Simulation summary

With r2SCAN, we obtain for a Zn atom (bonded to 5 O; 3.70 Å from the defect) at interstitial H (charge +1; as a hydroxyl; nearest metals In at 2.5 Å, Ga at 2.5 Å, Zn at 2.9 Å, In at 2.9 Å and In at 3.1 Å) in non-crystalline In–Ga–Zn oxide with [In]:[Ga]:[Zn] = 5:1:3 (remark: not checked against measurements; a learned potential made the glass; includes a lasting rearrangement of the glass; without the cell's charged background, about 0.2 eV higher per unit of positive charge; with the core hole its sign may differ) an initial-state Zn 1s core-level binding energy shift relative to the Zn average in the defect-free film of 0.03 eV and an initial-state ΔBE(Zn 1s) vs. the same atom without the defect of 0.07 eV.

With TASK, we obtain for C on O's site with added H near the interface of amorphous SiO$_2$ on amorphous InGaZnO$_4$ (model 2) (6.6 Å from interface 1 on the amorphous InGaZnO$_4$ side) (remark: one site in one model; a metastable level in HSE06; includes a wider rearrangement of the stack; the same calculation in HSE06 missed its lab check) an E$_t$ − E$_v$ (+2/+1), a-InGaZnO$_4$ of 1.37 eV.

With HSE06 (partly with r2SCAN force constants) + T-matrix, we obtain for an antimony atom occupying a carbon lattice site in 4H-SiC (4H, on C(h), q = 0, 2S = 1) (remark: not checked against measurements; leaves out scattering by the defect's spin or reorientation; from a small supercell, whose images affect the defect strongly) a f$_{res}$,min from the phonon scattering phase shifts, sharp or broad resonance of 3.6 THz.

Calculations on an S atom (bonded to 2 H, and to Si of the surface) of intact adsorbed H2S on bare β-Si3N4(10-10) (coverage 0.76 per nm²) with r2SCAN ΔSCF on r2SCAN+rVV10 geometries (remark: not checked against measurements) yield a S 2p3/2 initial-state shift vs. S bound to 2 H in H$_2$S(g) of 3.66 eV.

With CCSD(T)//ωB97X-D3(BJ), we obtain for the gas-phase dissociation SbMe2(NEtMe) → SbMe(NEtMe) + CH3 (remark: not checked against measurements) a bond dissociation energy at 0 K of 2.44 eV.

With r2SCAN on r2SCAN+rVV10 geometries, we obtain for reacted Hf(NMe2)4 (turned into C8H25HfN4 (with H from the slab, on In and O)) on bixbyite-phase In$_2$O$_3$(111) after hydroxylation, with 3.4 OH/nm² in bridging positions (adsorbed at a surface density of 0.56 × 10¹⁴ per cm²) (remark: other products may be lower) a vacuum level with the adsorbate relative to that of the adsorbate-free surface of 0.09 eV.

Calculations on the reaction O-B(OEt)2* + H2O → O-B(OH)(OEt)* + EtOH (co-reactant's ligand exchange; following O-H* + B(OEt)3 → O-B(OEt)2* + EtOH; the grafted B is bonded to one O of the surface) on α-cristobalite SiO2(101) with 4.9 single silanols per nm² (1.63 nm² cell) with HSE06-D3(BJ)//r2SCAN+rVV10 with a ωB97M-V cluster correction (remark: not checked against measurements) yield a binding energy of the reactant to the surface (negative if bound) of -0.72 eV, a net energy change from isolated reactants to isolated products of 0.33 eV, an E(adsorbed products before desorption) − E(separated reactants) of -0.54 eV and an energy required to desorb the gaseous product of 0.86 eV.

With r2SCAN, we obtain for N diffusion along the coincidence interface of Ru(0001) with Ta-terminated WC-type TaN(0001) (16:13 coincidence cell, rotation angle 13.9°, TaN strained by 2.2% and 2.2%) (remark: this method missed its lab check; an idealized interface) an E$_m$ of interstitial N along [2$\bar{1}$$\bar{1}$0] of 2.47 eV and an E$_m$ of interstitial N along [01$\bar{1}$0] of 2.47 eV.

With RPBE//rev-vdW-DF2, we obtain for the reaction cyclo[CH2CHCHCHCHCH]* → C6H6* + H* on Si/Ti-terminated Ti5Si3(0001) (remark: the program warned about an electronic state) a reaction barrier measured from the adsorbed reactant of 0.62 eV.

Calculations on molybdenum on the zirconium site at the prism-plane a-type edge dislocation in Zr (P6$_3$/mmc, hexagonal) (dislocation with 1/3⟨11-20⟩ Burgers vector on the (1$\bar{1}$00) slip plane, line sense along [0001], supercell length 10.2 Å per defect along the line) with r2SCAN on PBEsol geometries (remark: this method missed its lab check in other metals) yield a binding energy to the dislocation (positive = attractive) of 1.23 eV.

Calculations on the aqueous cleavage of the Si-Br bond of SiH2(SiH3)-Br (a cluster model of silicon after a halogen's etch) by HF (3 further explicit waters, etchant at 1 mol/L, associative path) with ωB97M-V/SMD//B3LYP-D4 (remark: this method missed its lab check; no saddle was found, so a constrained structure stands in for it) yield an electronic energy ΔE of the second TS (rupture of the Si–Br bond) measured from the separated reactants of -58.8 kJ/mol.

Calculations on an O atom (bonded to 1 H at 0.98 Å, 1 Zn at 1.99 Å and 1 Hf at 2.12 Å; bonded to the added H; 0.1 Å into the amorphous HfO2 from the interface) at an O vacancy with added 2 H (charge +4; at the interface) in a stack of HfO$_2$ on In$_3$GaZn$_2$O$_8$ (both amorphous) with r2SCAN ΔSCF on HSE06 geometries (remark: atoms' shifts narrowly missed their lab check; one small model of the interface; includes a wider rearrangement of the stack; the passivant doesn't stay bonded at the defect) yield an O 1s core-level shift relative to the same atom in the defect-free structure of 2.26 eV.

With HSE06, we obtain for H_i near the Al$_2$O$_3$/InAs(001) interface with In termination (2.0 Å into the InAs from interface 2, the lower cation-terminated (001) face of InAs against Al2O3, bonded to 1 As at charge +1, bonded to 1 In at charge -1) (remark: one site in one model; one charge is only metastable; includes a wider rearrangement of the stack; not converged with the cell's size; this method missed its lab check; includes rebonding) a Franck–Condon (vertical) charge transition level, 0 → +1, above the InAs valence band edge of 0.58 eV, an E$_{relax}$ after vertical transition (0 → +1) of 0.98 eV and a total mass-weighted displacement, +1/0 of 12.5 amu^½ Å.

With HSE06, we obtain for a pair made of an arsenic atom occupying a nitrogen lattice site and a beryllium atom occupying a gallium lattice site in GaN (ground-state structure at each charge state q) (remark: not checked against measurements) a (0/-1) charge transition level above the VBM at -1.5% hydrostatic volume change of 1.449 eV, a (0/-1) charge transition level above the VBM at +1.5% hydrostatic volume change of 1.405 eV, a (0/-1) charge transition level above the VBM at -2% biaxial strain in the (001) plane of 1.471 eV, a (0/-1) charge transition level above the VBM at +2% biaxial strain in the (001) plane of 1.276 eV, a CTL (0/-1) from the valence band edge at -1% strain, [100] uniaxial loading, most favourable orientation of 1.381 eV and a CTL (0/-1) from the valence band edge at +1% strain, [100] uniaxial loading, most favourable orientation of 1.383 eV.

With PBE0-D3(BJ)/SMD//B3LYP-D4, we obtain for the aqueous oxidation of the Ge-Ge bond of Ge(OGeH3)3-GeH3 (a cluster model of germanium under its native oxide) by H2O2 (3 further explicit waters, etchant at 1 mol/L, multistep oxidation) (remark: this method missed its lab check; the change with temperature is unreliable; ωB97M-V's barriers for Ge and SiGe are far above those from measured etch rates) a log₁₀(k$_{TST}$/s⁻¹) per bond (80 °C, [etchant] = 1 M) of -5.1.

With r2SCAN, we obtain for an In atom (bonded to 6 O; 3.21 Å from the defect) at interstitial H (charge -1; as a hydroxyl; nearest metals In at 2.6 Å, In at 2.7 Å, In at 2.8 Å, Zn at 3.2 Å and In at 3.2 Å) in non-crystalline In–Ga–Zn oxide with [In]:[Ga]:[Zn] = 4:1:1 (remark: such values missed their lab check, which had only other elements; a learned potential made the glass; it may ionize in a larger cell; metals trap two of the electrons, and in HSE06 such forms are almost never as stable as charge +1) a ¹¹⁵In quadrupolar coupling constant C_Q of 145 MHz and an EFG asymmetry parameter η of 0.14.

With TASK on r2SCAN geometries, we obtain for the F-43m phase of SiGe with V-for-Ge substitution at 6.25% of the Ge positions (doping level 1.5×10²¹ cm⁻³) (ordered alloy, neutral dopants in a periodic supercell, undoped r2SCAN lattice parameters, without SOC) (remark: not checked against measurements) a hole Fermi energy (E$_v$ − E$_F$) with the acceptors replaced by host atoms and their holes compensated by jellium of 0.499 eV.

Calculations on an oxygen self-interstitial in HfO$_2$ (Pca2$_1$, orthorhombic) (spin-polarized, total moment 0 μB at charge state +2 and 1 μB at charge state +1, not the lowest-energy structure but a metastable one at charge state +2) with DD-r2SCAN (remark: a lower electronic state was found; one charge is never the lowest (negative U); such values missed their lab check) yield a classical (Franck-Condon) emission energy for radiative electron capture at charge +2 of 1.87 eV and a vertical valence-band-to-defect transition energy, initial charge +2 of 5.01 eV.

With r2SCAN, we obtain for a pair made of a nitrogen atom occupying an oxygen lattice site and a phosphorus atom occupying a germanium lattice site in alpha-quartz GeO$_2$ (P3$_1$21, trigonal) (charge 0, C1 symmetry, local vibrational mode: the 6th highest of 7, in a phonon gap) a fraction of the mode's kinetic energy on an O atom 1.58 Å from the defect's P (largest fraction among 3 such atoms) of 0.23, a fractional contribution to the mode's kinetic energy from the 2nd largest contributor of 3 oxygen atoms 1.58 Å from the defect's phosphorus of 0.19, a kinetic energy distribution (KED) fraction for the N atom in the defect of 0.15, a kinetic energy distribution (KED) fraction for the P atom in the defect of 0.12 and a kinetic energy distribution (KED) fraction for the 3rd most contributing of 3 O atoms located 1.58 Å from the defect P of 0.12.

With LAK on r2SCAN geometries, we obtain for a Zn atom (bonded to 4 O at 1.93 to 2.03 Å) (the higher in coupling of 2 such) in amorphous Ga-Zn-O with Ga:Zn = 1:5 (pristine, quenched model 3) (remark: such values missed their lab check; a learned potential made the glass) a ⁶⁷Zn NMR quadrupolar coupling parameter C_Q of 21.5 MHz.

With ωB97X-D3(BJ), we obtain for the transition state of the gas-phase ligand exchange TaCp(CO)4 + AlCl3 → TaCl(CO)4 + AlCpCl2 (step 1 of the 2-step singlet mechanism) a magnitude of the imaginary vibrational frequency of 115 cm^-1 and a Hirshfeld fragment charge (first reactant) of 0.24 e.

With HSE06 on r2SCAN geometries, we obtain for an O atom (bonded to 1 Ga and 3 Zn; 3.98 Å from the defect) at interstitial H (charge -1; as a hydroxyl; nearest metals Ga at 2.3 Å, Ga at 2.5 Å, Ga at 2.5 Å, Zn at 3.0 Å and Zn at 3.5 Å) in amorphous Ga-Zn-O with Ga:Zn = 1:2 (remark: such values missed their lab check; a learned potential made the glass; metals trap two of the electrons, and in HSE06 such forms are almost never as stable as charge +1) a ¹⁷O quadrupole coupling C_Q (eQV_zz/h) of 3.17 MHz.

Calculations on interstitial K in the core of the full 60° dislocation of Si (Fd$\bar{3}$m, cubic) (Burgers vector 1/2⟨110⟩, line along ⟨110⟩, glide plane (111), core structure: glide set, with a 5/7 ring and its core atoms paired along the line, one defect per 15.4 Å of line) with r2SCAN yield a nearest-neighbor distance of K in bulk, q = +1 of 2.59 Å and a Löwdin partial charge of K in the bulk for the +1 charge state of 0.85 e.

With HSE06, we obtain for a Si vacancy near the SiO$_2$/4H-SiC(1$\bar{1}$00) interface (depth 1.0 Å on the 4H-SiC side of interface 1, 3C+1O coordination) (remark: one site in one model; the defect moves or rebonds away from this site; includes a wider rearrangement of the stack; this method missed its lab check) a vertical charge transition level (charge 0 to -1) above the valence-band maximum of 4H-SiC of 2.86 eV, an E$_{relax}$ after vertical transition (0 → -1) of 0.60 eV, a vertical charge transition level (charge -1 to 0) above the valence-band maximum of 4H-SiC of 1.64 eV, an E$_{relax}$ after vertical transition (-1 → 0) of 0.63 eV and a total mass-weighted displacement, 0/-1 of 1.3 amu^½ Å.

With G0W0@ωB97X-D3(BJ)//ωB97X-D3(BJ), we obtain for gaseous Ru(C6H6)2 (name: bis(benzene)ruthenium) (remark: not checked against measurements) a negative of the energy of occupied level 7 relative to vacuum, counted from the highest, degenerate levels grouped of 11.6 eV, a negative of the energy of occupied level 8 relative to vacuum, counted from the highest, degenerate levels grouped of 12.2 eV, a negative of the energy of occupied level 9 relative to vacuum, counted from the highest, degenerate levels grouped of 12.7 eV, a negative of the energy of occupied level 10 relative to vacuum, counted from the highest, degenerate levels grouped of 13.2 eV, a negative of the energy of occupied level 11 relative to vacuum, counted from the highest, degenerate levels grouped of 13.4 eV and a negative of the energy of occupied level 12 relative to vacuum, counted from the highest, degenerate levels grouped of 13.5 eV.

With r2SCAN on HSE06 geometries, we obtain for a pair made of a chlorine atom occupying an oxygen lattice site and a strontium atom occupying a zirconium lattice site in m-ZrO$_2$ (charge -2, spin 1/2, on the O site with 3 Zr at a mean 2.09 Å, about C1 symmetry, nucleus: Zr with 6 O at 2.03 to 2.30 Å and 1 Cl at 2.49 Å, with the most spin) (remark: not checked against measurements) an e²qQ/h (⁹¹Zr) of 37.9 MHz.

Calculations on Li-Ta co-doped h-BN-like GaN (16.7% Li, 16.7% Ta of cation sites), constrained to be planar (fully relaxed, single Ga$_{32}$Li$_8$Ta$_8$N$_{48}$ SQS) with PBEsol (remark: not checked against measurements) yield a ΔE relative to wurtzite of 150.8 meV per formula unit.

With r2SCAN, we obtain for interstitial hydrogen in amorphous indium tin oxide (In:Sn = 9:1) (average over sites, Fermi energy at the conduction band bottom, with respect to ½H$_2$) (remark: a learned potential made the glass; not checked against measurements; some of its traps are shallow in r2SCAN, and may ionise in a larger cell) an energy required to form the defect in charge state -1 of 1.53 eV.

With ωB97M-V//r2SCAN+rVV10, we obtain for the reaction HfI4* → Hf vacancy + HfI4(g) at a top Hf atom (originally bonded to 6 F) on amorphous HfOF2 (1.39 nm² cell) (remark: not checked against measurements; a state may be metastable; one site of one small amorphous model) an energy change on desorption of the etch product of 2.29 eV.

Calculations on cleavage along the (111) plane of Ge (Fd$\bar{3}$m, cubic) (split where the atomic layer spacing is 2.46 Å) with r2SCAN+rVV10 on r2SCAN geometries (remark: not checked against measurements) yield a relaxed cleavage energy (sum over both faces, 1×1 cell) of 2.72 J m-2, an unrelaxed work of separation (both surfaces combined) of 2.74 J m-2 and an ideal cleavage strength (rigid separation, estimated at the opening where the r2SCAN stress peaks) of 17.8 GPa.

Calculations on the reaction Al-N + H2S → Al-SH + H-N of one molecule with one Al-N bond in non-crystalline AlN (one Al–N bond (1.84 Å, chosen for a low saddle-point energy), Al under attack 4-fold coordinated by N, leaving N 4-fold by Al at 87°, 119° and 125° to the bond) with transition-state theory on r2SCAN+rVV10 (remark: not checked against measurements; a learned potential made the glass; other bonds change too; the attacked bond doesn't fully break; no tunnelling or back reaction) yield a common logarithm of the preexponential factor A in s⁻¹ (T = 25 °C, zero-point contribution included) of 13.9, a common logarithm of the preexponential factor A in s⁻¹ (T = 400 °C, zero-point contribution included) of 13.5 and a common logarithm of the preexponential factor A in s⁻¹ (T = 900 °C, zero-point contribution included) of 13.4.

Calculations on a Zn atom (bonded to 3 O and 1 H; to 4 O without the defect; 1.67 Å from the defect) at an O vacancy holding one H (charge -1; as H on metal; the missing O was bonded to 4 Zn; nearest metals Zn at 1.7 Å, Zn at 1.8 Å, Zn at 2.3 Å, Zn at 3.2 Å and Zn at 3.4 Å) in amorphous In-Zn-O with In:Zn = 1:2 with LAK on r2SCAN geometries (remark: such values missed their lab check; a learned potential made the glass; it may ionize in a larger cell; metals trap two of the electrons, and in HSE06 such forms are almost never as stable as charge +1; includes a lasting rearrangement of the glass; the sign means little, as η is near 1) yield a ⁶⁷Zn NMR quadrupolar coupling parameter C_Q of 12.3 MHz.